First-principles data

- BaPtSe2 [P4/mbm]: DFT-HSE06 calculated E_g (direct) 2.37 eV
- rhombohedral caesium dichloroiodide [R-3m]: HSE06+D3 calculated E_g (direct) 3.73 eV, mass density 4.03 g/cc, energy above the convex hull of competing phases -57 meV atom⁻¹; vs experimental value: density 3.86 g/cm³